Calculated properties

formula & system & theory & remark & result \\
\hline
clean RuAl(110) slab & C atom (in C8H12Pt; bonded to H and 2 C, and to Ru of the surface; C-C 1.46 to 1.47 Å, C-surface Ru 2.33 Å) of reacted Pt(MeCp)Me3 (split into C8H12Pt (on Al and Ru), CH3 (on Al and Ru) and H (on Ru)), 1.00 nm⁻² coverage & r2SCAN ΔSCF on r2SCAN+rVV10 geometries & not checked against measurements; other products may be lower & core-level C 1s binding-energy shift (relative to C bonded to H, 2 C and Pt in gaseous Pt(MeCp)Me3, 1.41, 1.43 and 2.33 Å from its heavy neighbours, after adding the adsorbate-free surface's work function) -1.86 eV; initial-state part of the C 1s shift (relative to C bonded to H, 2 C and Pt in gaseous Pt(MeCp)Me3, 1.41, 1.43 and 2.33 Å from its heavy neighbours, after adding the adsorbate-free surface's work function) 0.57 eV; final-state (screening) part of the C 1s shift (relative to C bonded to H, 2 C and Pt in gaseous Pt(MeCp)Me3, 1.41, 1.43 and 2.33 Å from its heavy neighbours, after adding the adsorbate-free surface's work function) -2.43 eV \\
adsorbate-free Si(100) with buckled Si-Si dimers in a p(2×2) arrangement & C atom (bonded to H and 2 C, and to Si of the surface) of intact adsorbed CoCp(CO)2, 0.85 nm⁻² coverage & r2SCAN ΔSCF on r2SCAN+rVV10 geometries & not checked against measurements; partly dissociated, with a bond stretched by over 18% & core-level C 1s binding-energy shift (relative to C bonded to H, 2 C and Co in gaseous CoCp(CO)2) -1.48 eV; initial-state part of the C 1s shift (relative to C bonded to H, 2 C and Co in gaseous CoCp(CO)2) 0.31 eV; final-state (screening) part of the C 1s shift (relative to C bonded to H, 2 C and Co in gaseous CoCp(CO)2) -1.79 eV \\
Ru(0001)-p(2×2)-O (θ = 1/4, hcp sites) & C atom (bonded to H, C and S, and to Ru of the surface) of intact adsorbed thiophene, 0.99 nm⁻² coverage & PBEsol ΔSCF on r2SCAN+rVV10 geometries & not checked against measurements; partly dissociated, with a bond stretched by over 18%; a bond of the surface opens & core-level C 1s binding-energy shift (relative to C bonded to H, C and S in gaseous thiophene, after adding the adsorbate-free surface's work function) -1.32 eV \\
bare Cu(111) & C atom (bonded to 3 H and O; one of 4 alike) of intact adsorbed Hf(OMe)4, coverage 1.14 per nm² & RPBE ΔSCF on r2SCAN+rVV10 geometries & not checked against measurements & core-level C 1s binding-energy shift (relative to C bonded to 3 H and O in gaseous Hf(OMe)4, after adding the adsorbate-free surface's work function) -0.97 eV \\